We ran DFT-r2SCAN on the O_i^{0} defect in C15 Laves phase Pd2Ba in #227 (24-atom simulation cell) and found that its mean density of states in a window of roughly ±0.4 eV centred on E_F is 0.303 states/eV per atom. When trigonal Hg2MgN2 in #164 is calculated with DFT-r2SCAN, the mean density of states in a window of roughly ±0.4 eV centred on E_F is 0.401 states/eV per atom. We ran DFT-PBEsol on the Al_Fe defect (next to 4 Co, 4 Fe and 4 Pt) in tetragonal NiPtCoFe3 in #99 (Al doping level: 8.33%) and found that its mean density of states in a window of roughly ±0.4 eV centred on E_F is 0.948 states/eV per atom, its spin polarisation near the Fermi level is -52.72 %, its net μ_spin per cell is 39.41 Bohr magnetons and its maximum local spin moment is 2.760 Bohr magnetons. When orthorhombic ordered RuCl1.5Br1.5 in #38 is calculated with rVV10 (remark: doubtful), the mean density of states in a window of roughly ±0.4 eV centred on E_F is 0.605 states/eV per atom. When the C_i^{0} defect in tetragonal Ti8N5 in #115 (26-atom simulation cell) is calculated with SCAN, the mean density of states in a window of roughly ±0.4 eV centred on E_F is 0.536 states/eV per atom. When hP12-tungsten diboride in #194 is calculated with SCAN, the mean density of states in a window of roughly ±0.4 eV centred on E_F is 0.256 states/eV per atom. When rhombohedral ordered Sn0.25Si0.25Ge0.5 in #160 is calculated with LAK, the mean density of states in a window of roughly ±0.4 eV centred on E_F is 0.023 states/eV per atom. We ran DFT (LDA) on hcp yttrium in #194 and found that its mean density of states in a window of roughly ±0.4 eV centred on E_F is 1.713 states/eV per atom. When P substituting for C (next to 6 Zr) in Al4Zr3C6 in R-3m (16.7% P) is calculated with DFT-PBE, the mean density of states in a window of roughly ±0.4 eV centred on E_F is 0.213 states/eV per atom. When Ta3AlC2 in P63/mmc is calculated with MS2, the mean density of states in a window of roughly ±0.4 eV centred on E_F is 0.185 states/eV per atom. We ran DFT (LDA) on the Te_S^{0} defect (site 1 of 2) in trigonal SnSTe in #156 (24-atom simulation cell) and found that its mean density of states in a window of roughly ±0.4 eV centred on E_F is 0.362 states/eV per atom. We ran DFT-PBEsol on Zn substituting for Si (next to 2 Ge and 6 Ni) in Ni4Si3Ge in Pm (8.33% Zn) and found that its mean density of states in a window of roughly ±0.4 eV centred on E_F is 0.275 states/eV per atom. We ran DFT-r2SCAN on tetragonal Zr2HfN3 in #139 and found that its mean density of states in a window of roughly ±0.4 eV centred on E_F is 0.312 states/eV per atom. We ran PBE+D3(BJ) on trigonal SnWS2Se2 in #156 and found that its mean density of states in a window of roughly ±0.4 eV centred on E_F is 0.238 states/eV per atom. When a neutral Pt-on-Sn antisite in SnPtTe4 in P2/m (24-atom cell) is calculated with DFT-PBE, the mean density of states in a window of roughly ±0.4 eV centred on E_F is 0.365 states/eV per atom. We ran PBE+D3 on gallium-I (remark: doubtful) and found that its mean density of states in a window of roughly ±0.4 eV centred on E_F is 0.227 states/eV per atom.